Calculated properties

Within r2SCAN, cubic Ca3RuO [Pm-3m] is found to have a cell volume per atom of 20.5 Å³ per atom.
hexagonal K6O(OH)4 [P63mc] was studied in r2SCAN, where its magnetization M equals 0.00 Bohr magnetons per atom.
Within HSE06, tetragonal LaAgTe2 [P-421m] is found to have a calculated Eg^dir of 1.64 eV and a calculated band-gap energy (incl. SOC) of 1.63 eV.
Within NEVPT2, Ba2Sr2Ga2TiTeO12 [R-3m] is found to have an E(⁴T_2) of Cr³⁺ of 1.70 eV and a position of the Cr³⁺ ⁴T_1(⁴F) absorption band of 2.62 eV.
orthorhombic LuAcS3 [Pnma] was studied in r²SCAN+rVV10, without spin-orbit coupling, over all directions, where its effective mass of electrons equals 1.05 m₀.
Within HSE06, orthorhombic Pb2ZnSi2O7 [Fddd] is found to have a calculated energy band gap of 4.47 eV.
Within the study of a defect in HSE06 (with r²SCAN's lattice and size correction), nitrogen substituting for oxygen in tetragonal SrCu2O2 [I41/amd] is found to have a defect acceptor charge transition level (CTL) relative to EV from the HSE06 hybrid functional of 1.14 eV and a distance of the deepest charge transition level from the closer band edge, calculated with HSE06 of 1.14 eV.
Within r²SCAN+rVV10, a (001)-oriented tetragonal Nb3Au2 surface [I4/mmm] is found to have a specific surface energy of 1.97 J m-2.
a (001)-oriented orthorhombic Pr12AlGe8Si3 surface [Amm2] was studied in r2SCAN (remark: on the second side of (001), next to Al and Pr), where its dissociation barrier of adsorbed N2 (r2SCAN) equals 0.91 eV and its dissociative chemisorption energy of N2 with fragments on neighbouring sites at the r²SCAN level equals -1.69 eV.
monoclinic WMo35N19 [Cm] was studied in r2SCAN, where its mass density equals 9.70 g cm⁻³, its E_coh per atom equals 5.74 eV/atom and its DOS(EF) equals 0.44 per eV per atom.
The (111) surface of Mg2Zr5O12 [P1] was studied in r2SCAN, where its specific surface energy equals 1.13 J m-2.
trigonal Zr5TlB8Bi [P3m1] was studied in r²SCAN+rVV10, where its cell volume per atom equals 13.3 Å³ per atom.
cubic VFeBi [F-43m] was studied in r2SCAN, where its mass density equals 9.12 g cm⁻³, its signed distance to the hull of all other phases (positive above) equals 314 meV atom⁻¹, its E_coh per atom equals 3.63 eV/atom and its DOS(EF) equals 0.60 per eV per atom.
Within r²SCAN+rVV10, a (10-1)-oriented triclinic Mg2TlSn2As5 surface [P1] (remark: may be polar) is found to have a specific surface energy of 0.77 J m-2.
Within r²SCAN+rVV10, orthorhombic ScTiSb [Pnma] is found to have a cell volume per atom of 21.0 Å³ per atom.
orthorhombic PtAgAu4 [Cmcm] was studied in r²SCAN+rVV10, where its magnetization M equals 0.00 Bohr magnetons per atom.